Computed values

formula & system & functional & remark & IP [eV] \\
\hline
PbI$_2$ & 2D sheet & HSE06@PBE & - & 6.7 \\
CaH$_2$O$_2$ & 2D sheet & MS2 & - & 5.1 \\
AsSbSTe$_2$ & 2D sheet & DFT (PBE) & doubtful & 5.9 \\
Bi$_2$Te$_3$ & 2D sheet, in-plane ε$_{xx}$ = ε$_{yy}$ = +2% & HSE06@PBE & - & 5.8 \\
HfZrN$_2$Br$_2$ & 2D sheet, uniaxial strain of +1.5% in the sheet plane, transverse to the shortest primitive vector & DFT-LDA & - & 6.4 \\
ZrSnS$_4$ & 2D sheet, in-plane ε$_{xx}$ = ε$_{yy}$ = +1% & HSE06@PBE & - & 7.3 \\
MgI$_2$ & 2D sheet, uniaxial strain of -0.8% in the sheet plane, transverse to the shortest primitive vector & PBE+D3(BJ) & - & 6.3 \\
InS & 2D sheet & PBE0@PBE & - & 6.5 \\
GeSb$_2$S$_4$ & 2D sheet & DFT (PBEsol) & doubtful & 6.2 \\
BiInSe3 & sheet, -0.8% biaxial strain in its plane & HSE06@PBE & doubtful & 6.6 \\
WMoS$_3$Se & 2D sheet & r2SCAN meta-GGA & doubtful & 6.0 \\
ordered W$_{0.5}$Mo$_{0.5}$Se$_2$ & 2D sheet & DFT (PBEsol) & - & 5.3 \\
InSe & 2D sheet, in-plane ε$_{xx}$ = ε$_{yy}$ = +4.8% & vdW-DF-C09 & - & 5.8 \\
ZnWO$_4$ & 2D sheet & HSE06 hybrid DFT & - & 8.8 \\
ordered WS$_{1.5}$Se$_{0.5}$ & 2D sheet, uniaxial ε = +1.5% along the shortest lattice translation & HSE06@PBE & doubtful & 5.5 \\
InSbSeTe$_2$ & 2D sheet & HSE06 hybrid DFT & doubtful & 5.8 \\